| crystal | space group | case | functional | remark | result |
|---|---|---|---|---|---|
| wurtzite beryllium sulfide | P6₃mc | n-type carriers | r²SCAN + spin-orbit coupling | - | highest power factor over relaxation time (with a coefficient of at least 100 microvolt per K, 300 K) 5.7 ×10¹⁰ W/(m K² s) |
| AgPt2S4 | P2/m | - | r²SCAN + spin-orbit coupling | The undoped crystal's own electrons and holes change the coefficient by 10 μV/K or more up to 10¹⁸ per cm³ at 600 K and up to 10¹⁹ at 900 K, and the second set's often at heavier doping and lower temperature too. Those values, of which some even have their sign reversed, hang on the gap, and on giving electrons and holes the same relaxation time. r2SCAN usually makes a gap too narrow. HSE06 gives these bands a gap of 1.12 eV | undoped Seebeck coefficient (third, 300 K) -390 μV/K; undoped Seebeck coefficient (third, 600 K) -177 μV/K; undoped Seebeck coefficient (third, 900 K) -8 μV/K |
| BiCO₃ | R3̄m | - | r²SCAN+rVV10 | - | vibrational free energy (50 K) 94 meV/atom; vibrational free energy (100 K) 91 meV/atom; vibrational free energy (200 K) 77 meV/atom; vibrational free energy (298 K) 57 meV/atom; vibrational free energy (600 K) -38 meV/atom; vibrational free energy (1000 K) -213 meV/atom |
| HfSnO4 | I41md | holes | r²SCAN + spin-orbit coupling | - | highest power factor over relaxation time (300 K) 5.4 ×10¹⁰ W/(m K² s); highest power factor over relaxation time (600 K) 14 ×10¹⁰ W/(m K² s); highest power factor over relaxation time (900 K) 25 ×10¹⁰ W/(m K² s) |